Computed values

Ni2InSb [Immm], 6 GPa | RPBE | calculated band gap: 0.00 eV